{"compound": "PdNiF6 (10-10) surface", "space_group": "R-3, no. 148", "system": "d_slab = 5.7 Å", "method": "HSE12", "IP [eV]": 8.60}
{"compound": "Ca2Al2Se5", "space_group": "P-3m1, no. 164", "system": "neutral vacancy on the selenium sublattice (6-fold site), 36-atom supercell", "method": "r2SCAN+D3(BJ)", "remark": "doubtful", "total spin moment per cell [μ_B]": 0.222, "maximum local spin moment [μ_B]": 0.005}
{"compound": "Po2Bi2S", "space_group": "R-3m, no. 166", "system": "2D slab, number of layers: 2", "method": "HSE06+D3", "theoretical band gap [eV]": 0.73}
{"compound": "CdIn4As4Se", "space_group": "R3m, no. 160", "method": "PET-OMAD-S (machine-learned potential)", "remark": "without LO-TO splitting", "ω_max(Γ) [cm-1]": 218}
{"compound": "YPtAg", "space_group": "Cmcm", "system": "(010) surface, 4.8 Å film", "method": "HSE06", "remark": "doubtful: it includes the strain energy of another functional's geometry", "surface energy per unit area [J/m2]": 1.52}
{"compound": "ScAuGa", "space_group": "P63/mmc", "system": "neutral Ga vacancy, 36-atom cell, from the pure elements", "method": "PBEsol", "remark": "doubtful", "ΔE_f [eV]": 1.87}
{"compound": "Y2PtSi", "system": "(001) film, about 7 Å thick (on the ordered crystal's own axes), with La for the outermost Y", "method": "HSE06", "theoretical band gap [eV]": 0.00}
{"compound": "Ti2MoMn3", "space_group": "P4/mmm", "system": "(110) surface, 8.3 Å film", "method": "PBEsol", "near-Fermi-level density of states (DOS, window half-width ≈ 0.2 eV) [states/eV per atom]": 0.998, "spin polarization ratio near the Fermi energy [%]": -22.69, "maximum local spin moment [μ_B]": 1.869}
{"compound": "Mg6RhBi2", "space_group": "P-62m, no. 189", "method": "LDA", "theoretical band gap [eV]": 0.00}
{"compound": "Ca3AuIn3Ge2 (10-10) surface", "space_group": "P-62m, no. 189", "system": "d_slab = 6.3 Å", "method": "PBEsol", "work function Φ [eV]": 3.53}
{"compound": "BaSrScTiO6", "space_group": "F-43m, no. 216", "method": "LDA", "near-Fermi-level density of states (DOS, window half-width ≈ 0.4 eV) [states/eV per atom]": 0.612}
{"compound": "RuCoNiAl", "system": "(100) film, about 7 Å thick", "method": "PBEsol", "work function Φ [eV]": 4.68}
{"compound": "Cs2LiSb", "space_group": "Cmcm", "system": "(010) surface, 17.5 Å film", "method": "rev-vdW-DF2", "IP [eV]": 2.44}
{"compound": "Y2CrMnO6 (010) surface", "space_group": "P21/c, no. 14", "system": "d_slab = 5.6 Å", "method": "r2SCAN+rVV10", "remark": "not the ground state", "maximum local spin moment [μ_B]": 3.261}
{"compound": "FeSi4As3P", "space_group": "P1", "method": "r2SCAN", "enthalpy of mixing ΔH_mix from the P1 end members FeSi4P4 and FeSi4As4 [meV atom⁻¹]": 14.18}
{"compound": "Ca2Zn3Al (10-10) surface", "space_group": "P63/mmc, no. 194", "system": "d_slab = 4.8 Å", "method": "HSE06", "remark": "doubtful: it includes the strain energy of another functional's geometry", "surface energy per unit area [J/m2]": 0.76}